Computed values

With PBE0-D3(BJ)//ωB97X-D3(BJ), we obtain for the gas-phase oxidative addition of SiH₂Cl₂ to RhCl(PF₃) to form Rh(SiH₂Cl)Cl₂(PF₃) (remark: the same calculation in ωB97M-V missed its lab check on activation energies) a TS enthalpy at 298 K relative to separated reactants (singlet pathway, step 2 of 2) of -88.3 kJ/mol. Calculations on a lanthanum-on-silicon substitution in beta-Si₃N₄ (charge state -1, off-site La (interstitial–vacancy-like), free-carrier scattering neglected, directionally averaged) with PBEsol (partly with r2SCAN force constants) + T-matrix and Boltzmann transport (remark: the same calculation in r2SCAN missed its lab check on dopants that give free carriers; the defect's scattering is probably a little low; this method makes the pure crystal's conductivity far too high; a defect's relative effect may be much too large) yield a defect density threshold for 10% suppression of κ_ph at T = 300 K of 2.4e+18 cm^-3 and a defect density threshold for 50% suppression of κ_ph at T = 300 K of 3.1e+19 cm^-3. Calculations on polar orthorhombic (Pca21) ZrO2 with Al on 6.25% of the cation sites and compensating vacancies on 1.56% of the O sites ((111) film at +2% biaxial strain, one quasi-random Zr30Al2O63 cell, single domain, axis 1 the long one and 3 along the polarization as counted from fluorite) with r2SCAN+rVV10 (remark: not checked against measurements; the polar phase is strongly distorted) yield an elastic modulus C11 of 246 GPa, an elastic modulus C22 of 336 GPa, an elastic modulus C33 of 369 GPa, an elastic modulus C23 of 111 GPa, an elastic modulus C13 of 68 GPa and an elastic modulus C12 of 73 GPa. Calculations on BaTiO₃ (perovskite, 8 f.u. cell, 3 Sn in place of Ti) (one quasi-random cell, stress-free, space group Cm, pseudocubic axes a ≤ b ≤ c, single domain at 0 K and fixed strain) with PBEsol (remark: the same calculation in r2SCAN+rVV10 missed its lab check; the cell is polar, so this may be a frozen ferroelectric's response) yield an orientationally averaged static dielectric constant of 32.5, a static dielectric constant ε_0 in the a direction of 33.1, a static κ along the b axis of 32.1 and a c-axis static κ of 32.1. With LAK ΔSCF on r2SCAN geometries, we obtain for an In atom (neighbours O at 2.05, 2.09, 2.12, 2.12 and 2.23 Å; nearest metal Zn at 2.97 Å) in non-crystalline InGaZnO₄ (quenched, defect-free, sample ID 3) (remark: not checked against measurements; a learned potential made the glass) an In 3d BE shift vs. mean In BE of the defect-free film of -0.04 eV. Calculations on Ag₁₆Ca₆N (Im-3m, no. 229) (at the r2SCAN equilibrium geometry) with r2SCAN + Boltzmann transport with a constant relaxation time (remark: this method missed its lab check on Hall coefficients for a constant mean free path; the mean Hall coefficient's sign depends on the scattering that is assumed) yield an ordinary low-field Hall coefficient R_H at 295 K (negative for electrons) of -1.46 ×10⁻¹⁰ m³/C. With r2SCAN+rVV10, we obtain for Sn-doped tetragonal ZrO₂ (P42/nmc) with 18.8% of the cation sites substituted (0 GPa, Zr₂₆Sn₆O₆₄ quasirandom supercell, single configuration) (remark: this method missed its lab check) a relative energy (polar Pca2_1 phase = 0) of 20.4 meV per formula unit. With rev-vdW-DF2, we obtain for the decomposition of adsorbed Al(N(CH₃)₂)3Cl to adsorbed Al(N(CH₃)₂)3 and adsorbed Cl on RhAl(110) terminated by both Al and Rh (remark: this method puts whole depositions too far uphill) a Δ_rE for separately adsorbed species of -0.21 eV. With CCSD(T)//ωB97X-D3(BJ), we obtain for the gas-phase dissociation NbMe4 → NbMe3 + CH3 (remark: not checked against measurements) a bond dissociation energy at 0 K of 2.88 eV. With PBEsol on r2SCAN geometries, we obtain for Hf substituting for Ta at the (112) coherent twin boundary in Ta (Im-3m, no. 229) (after shear displacement parallel to the boundary plane, starting from the ideal structure) (remark: not checked against measurements) a segregation energy at the site closest to the fault plane (negative = bound) of -0.132 eV. With harmonic transition-state theory on rev-vdW-DF2, we obtain for loss of one F atom from adsorbed AlClF to the surface, forming AlCl* and F*, on Al-terminated Al₃Ti(110) (remark: this method missed its lab check on barriers) a lg(k_fwd/s⁻¹) at 200 °C of 7.0, a lg(k_fwd/s⁻¹) at 300 °C of 8.1, a lg(k_fwd/s⁻¹) at 400 °C of 8.8 and a log10 of the reverse rate constant in s⁻¹ at 300 °C, per site at unit coverages of 11.9. Calculations on polar orthorhombic (Pca21) Hf0.5Zr0.5O2 with Si on 6.25% of the cation sites and uncompensated vacancies on 3.12% of the O sites (stress-free, one quasi-random Hf15Zr15Si2O62 cell) with LDA (remark: not checked against measurements; uncertain, as one strain is very soft) yield a K_VRH of 211 GPa and a Hill-averaged shear modulus of 86 GPa. With rev-vdW-DF2//r2SCAN+rVV10, we obtain for an inhibitor layer of methanethiol (bound by MeSH → CH3S* + ½ H2) on bare Mo(110) (1.54 nm² cell) (remark: r2SCAN+rVV10 missed its lab check on layers' densities and losses; its electronic state is in doubt) a number of molecules per unit area at saturation (until sites run out or further molecules gain over 2.0 eV less than the first) of 7.8 molecules per nm². Calculations on an Al atom (in C2H6Al; bonded to 2 C, and to 2 O of the surface) of the adsorbed product of the step O-H* + AlMe3 → O-AlMe2* + CH4 on amorphous Ta₂O₅ bearing 4.7 OH groups per square nanometer (adsorbate coverage of 0.79 per nm²) with PBEsol ΔSCF on r2SCAN+rVV10 geometries (remark: its lab check passed, but had no case like this; one small patch, and a learned potential made the glass; the surface is metastable, as it has a lower form; its calibration, in a metal, may not carry over; the product may have lower forms) yield a binding energy E_b of the aluminum 2p3/2 level with respect to the vacuum level of the surface without adsorbates (calibrated to one measured line) of 77.08 eV. With r2SCAN, we obtain for interstitial H in amorphous In-Ga-Zn-O with an In:Ga:Zn atomic ratio of 1:2:1 (N = 171 atoms, sample 6) (remark: a learned potential made the glass; the activation energy is too high, to judge by measurements) a minimax barrier for long-range diffusion starting at the lowest-energy site, charge state +1 of 1.32 eV. Calculations on rock salt AlN with In on 4.17% of the cation sites (stress-free, one quasi-random Al46In2N48 cell) with r2SCAN (remark: the same calculation in r2SCAN+rVV10 missed its lab check) yield an energy difference from the wurtzite phase, E − E_wurtzite of 398.8 meV per formula unit. With transition-state theory on r2SCAN+rVV10, we obtain for the reaction Si-CH3 + HF → Si-F + CH4 of one molecule with one Si-CH3 bond in Si₂₂C₂₂O₃₃H₆₆ model of organosilicate glass (SiCOH) with a methyl-to-silicon ratio of 1 (single typical site: bond length 1.84 Å, Si under attack with 3 O and 1 C neighbors, departing C with 3 H and 1 Si neighbors and angles to the bond of 109°, 111° and 113°) (remark: not checked against measurements; the glass is a bond-switching model; no tunnelling or back reaction) a log10 prefactor (s⁻¹, incl. ZPE term, 900 °C) of 12.2. With r2SCAN ΔSCF on r2SCAN+rVV10 geometries, we obtain for a surface Si atom (bonded to 3 O, and to O of the adsorbate; 1.2 Å below the adsorbate-free surface's top heavy atom) beside reacted Hf(OMe)4 (split into C3H9HfO3 (on O and Si) and CH3O (on Si)) on dehydrated a-SiO₂ surface carrying free OH groups (1.4 per nm²) alongside strained, exposed Si atoms (adsorbate coverage of 0.69 per nm²) (remark: its lab check passed, but had no case like this; one small patch, and a learned potential made the glass; the surface is metastable, as it has a lower form; other products may be lower) a binding energy E_b of the silicon 2p3/2 level with respect to the vacuum level of the surface without adsorbates (calibrated to one measured line) of 107.84 eV, a silicon 2p3/2 core-electron binding energy shift (ΔCEBE) from the same level in the substrate of -0.97 eV, an initial-state Si 2p3/2 chemical shift referenced to the substrate signal of -0.97 eV and a Si 2p3/2 XPS shift due to final-state effects, measured from the substrate's own peak of 0.00 eV. With PBEsol, we obtain for the band of the Si-H stretch of SiH bonded to two Si (one mode per cell) at the reacting site after the step H* + H* → H2(g) (with both atoms from the first of two neighbouring top atoms that aren't dimerised (SiH-H and SiH-H); each site atom also has an outer H) on H-covered Si(001)-2×1 (2.4 nm² cell) (remark: not checked against measurements; the product may have lower forms; rough, from few k-points) an infrared intensity per cell, sum of the two in-plane polarizations of 8.8 km/mol. With r2SCAN, we obtain for Co at the coincidence interface of Cu(111) with Ti-terminated TiN(111) (one solute atom per 0.66 nm², matched at 4:3 surface cells, rotated by 30°, TiN strained by -2.4% and -2.4%) (remark: this method missed its lab check; an idealized interface, with no sites tried inside the TiN; the conductor would break within itself first) a Rice-Wang embrittlement energy per solute atom, signed negative for embrittlers and positive for cohesion enhancers, solute ending up on the TiN fracture surface of 0.46 eV and a change in Griffith work of interfacial separation due to the solute, per unit area, solute on the TiN free surface after cleavage of 0.11 J/m². Calculations on an MFM capacitor at V = 0 (film: Pca21 Hf₀.₅Zr₀.₅O₂ (001), both electrodes: Mo (110)) (8-cation-layer monodomain film, cation-ordered, sharp interfaces, bcc Mo electrodes strained to the film lattice, 1/2 excess H per terminal cation at the top interface, P referenced to cubic fluorite and directed toward the top electrode) with r2SCAN+rVV10 (remark: not checked against measurements) yield a zero-field P_z of the mid-film structure (cubic fluorite reference) of 57.0 μC cm⁻², a mid-film electric displacement of 57.3 μC cm⁻², a mid-film strain along the film normal, referenced to bulk with identical in-plane lattice constants of -0.1 % and a mean cation–anion relative polar displacement along the plane normal in the bulk of 0.29 Å. Calculations on the etch step HF(g) → F (on 3 Re) + H (on 3 Re) (HF breaking its H-F bond) on bare Re(0001) (1.05 nm² cell) with r2SCAN+rVV10 (remark: not checked against measurements) yield a binding energy of the reactant on the surface before reaction (negative if bound) of -0.33 eV and a ΔE_rxn (separated reactants → product) of -1.59 eV. With ωB97M-V//ωB97X-D3(BJ), we obtain for the gas-phase dissociative ionization e⁻ + GeF2(NH2) → GeF2⁺ + NH2 + 2 e⁻ (remark: not checked against measurements) a thermochemical reaction threshold ΔE(0 K) of 12.82 eV. Calculations on the reaction of adsorbed MoBr₂ with adsorbed H to form adsorbed MoBr and adsorbed HBr on the Si-terminated (112) surface of MoSi₂ in the tetragonal structure with harmonic transition-state theory on r2SCAN+rVV10//rev-vdW-DF2 (remark: the same calculation in rev-vdW-DF2 missed its lab check on barriers) yield a log₁₀(k_1/s⁻¹), forward step, per site with θ = 1 for each adsorbed reactant, T = 200 °C of -9.3, a log₁₀(k_1/s⁻¹), forward step, per site with θ = 1 for each adsorbed reactant, T = 300 °C of -5.4, a log₁₀(k_1/s⁻¹), forward step, per site with θ = 1 for each adsorbed reactant, T = 400 °C of -2.6 and a log10 of the reverse rate constant in s⁻¹ at 300 °C, per site at unit coverages of 10.8. With rev-vdW-DF2, we obtain for *Ti(NH₂)Br → *Ti(NH)Br + *H on the N/Ti-terminated TiN(100) facet (remark: the barrier may be too low, as DFT didn't follow the whole path) a d_TS(N-H), breaking bond of 1.42 Å, an absolute value of the transition-state imaginary frequency, frozen slab of 1225 1/cm, a net adsorbate charge at the transition state from Bader analysis of -0.24 e and a ZPE difference between transition state and initial state of -0.15 eV. Calculations on S at the coincidence interface of Mo(110) with Si-terminated 3C-SiC(111) (one solute atom per 0.84 nm², matched at 6:5 surface cells, rotated by 19.5°, SiC strained by 2.3% and 0.2%) with r2SCAN (remark: this method missed its lab check; an idealized interface, with no sites tried inside the SiC; includes a transfer of charge that parted faces wouldn't have) yield a Rice-Wang embrittlement energy per solute atom, signed negative for embrittlers and positive for cohesion enhancers, solute ending up on the SiC fracture surface of -1.67 eV and a change in Griffith work of interfacial separation due to the solute, per unit area, solute on the SiC free surface after cleavage of -0.32 J/m². With rev-vdW-DF2, we obtain for OSiO on the silicon-terminated IrSi(011) surface, Miller index referred to axes b < a < c (remark: this method missed its lab check) an energy of formation from H₂O(g), SiH₄(g) and H₂(g) of -2.97 eV. With PBE0-D3(BJ), we obtain for gaseous Ti(NMe2)4(AsH3) an electric dipole moment of 0.34 D, a highest occupied molecular orbital eigenvalue, ε_HOMO of -5.77 eV, a computed energy difference between the LUMO and the HOMO of 5.32 eV, a zero-point energy (ZPE) of 917.3 kJ/mol, a S°_298 of 702 J/(mol K) and a strongest infrared absorption peak, harmonic wavenumber of 992 1/cm. Calculations on a vacancy on As's site in cubic BAs (F-43m) (charge +1, no free-carrier scattering) with PBEsol (partly with r2SCAN force constants) + T-matrix and Boltzmann transport (remark: the same calculation in r2SCAN missed its lab check on dopants that give free carriers; from a small supercell, whose images affect the defect strongly; a lower structure may have been missed; this charge state may not be the stable one) yield a defect density threshold for 10% suppression of κ_ph at T = 300 K of 3e+17 cm^-3 and a defect density threshold for 50% suppression of κ_ph at T = 300 K of 3.1e+18 cm^-3. Calculations on Siᵢ migration in Nb (Im-3m, no. 229) with optB86b-vdW on r2SCAN geometries (remark: not checked against measurements; activation energies built on it missed their lab check) yield an activation energy for migration in three dimensions of 0.28 eV. With HSE06-D3//r2SCAN+rVV10, we obtain for Ni(EtCp)2 adsorbed on hydroxylated α-Al2O3(0001), with 15.3 bridging OH per nm² (non-dissociative adsorption, θ = 0.73 nm⁻²) (remark: not checked against measurements) an adsorption energy (negative if bound) of -1.11 eV. With ωB97M-V without VV10//ωB97X-D3(BJ), we obtain for gaseous TeCl(NH2) (name: amidochlorotellurium) a μ of 1.84 D.